ωB97M-V//r2SCAN+rVV10 predicts that the reaction O-Mn(C5H5)* + H2 → O-MnH* + CpH (co-reactant's ligand exchange; following O-H* + MnCp2 → O-Mn(C5H5)* + CpH; the grafted Mn is bonded to one O and one OH of the surface) on α-cristobalite SiO₂(101) terminated by 4.9 non-geminal single silanol groups per nm² (1.63 nm² supercell) (remark: r2SCAN+rVV10 missed its lab check on barriers; a lower path may exist; a second program differs on some of this step's energies; the reference surface isn't in its lowest form; the reference surface relaxed to a lower form) has an activation energy with respect to the adsorbed reactant of 1.34 eV, a saddle-point energy relative to the separated reactants of 1.25 eV, a ΔE‡_rev (adsorbed products) of 0.82 eV and an overall energy barrier including desorption (largest rise from any state to a later one) of 1.34 eV.